Compound & Space group & Functional & Result \\
\hline
Ba$_{2}$IrAu & P2$_{1}$/m, #11 & r²SCAN & shortest Ir–Ir distance 2.44 Å; shortest Au–Au distance 2.93 Å; distance between the nearest barium and iridium atoms 3.10 Å \\
C10H12IN3O & P-1 & r²SCAN+rVV10 & distance between the nearest hydrogen and oxygen atoms 0.98 Å; distance between the nearest hydrogen and nitrogen atoms 1.03 Å; distance between the nearest carbon and hydrogen atoms 1.08 Å; distance between the nearest carbon and nitrogen atoms 1.34 Å; distance between the nearest hydrogen and iodine atoms 2.51 Å \\
Sc$_{4}$Ru$_{3}$Rh & I4/mmm, #139 & r²SCAN & distance between the nearest scandium and ruthenium atoms 2.76 Å; distance between the nearest scandium and rhodium atoms 2.78 Å \\
CaPtRhO$_{6}$ & P$\bar{3}$1c, #163 & r²SCAN & distance between the nearest rhodium and oxygen atoms 1.95 Å; distance between the nearest platinum and oxygen atoms 1.97 Å; distance between the nearest calcium and oxygen atoms 2.36 Å \\
InSnS$_{2}$Br & P2$_{1}$/m, #11 & r²SCAN+rVV10 & distance between the nearest indium and sulfur atoms 2.47 Å; distance between the nearest indium and bromine atoms 2.53 Å; distance between the nearest tin and sulfur atoms 2.65 Å \\
Cs$_{3}$PaPu$_{3}$Se$_{8}$ & R$\bar{3}$m, #166 & r²SCAN+rVV10 & distance between the nearest protactinium and selenium atoms 2.87 Å; distance between the nearest plutonium and selenium atoms 2.92 Å; distance between the nearest cesium and selenium atoms 3.60 Å \\
Mn$_{2}$Rh$_{3}$Ir$_{3}$ & Pmmm, #47 & r²SCAN & distance between the nearest manganese and iridium atoms 2.69 Å; distance between the nearest rhodium and iridium atoms 2.69 Å; shortest Rh–Rh distance 2.69 Å \\
SrCuSn3 & I4mm & r²SCAN & distance between the nearest copper and tin atoms 2.57 Å; distance between the nearest strontium and tin atoms 3.57 Å \\
YAuGa & P$\bar{6}$m2, #187 & r²SCAN & distance between the nearest gold and gallium atoms 2.61 Å; distance between the nearest yttrium and gallium atoms 3.02 Å; distance between the nearest yttrium and gold atoms 3.11 Å \\
HfTi$_{2}$Ru$_{3}$ & P4/mmm, #123 & r²SCAN & distance between the nearest titanium and ruthenium atoms 2.67 Å; distance between the nearest hafnium and ruthenium atoms 2.76 Å \\
Y3RhCu3 & C2/m & r²SCAN & distance between the nearest rhodium and copper atoms 2.52 Å; shortest Cu–Cu distance 2.55 Å; distance between the nearest yttrium and rhodium atoms 2.85 Å; distance between the nearest yttrium and copper atoms 2.86 Å \\
Ti$_{2}$WC$_{3}$ & C2/m, #12 & r²SCAN & distance between the nearest titanium and carbon atoms 2.15 Å; distance between the nearest tungsten and carbon atoms 2.16 Å \\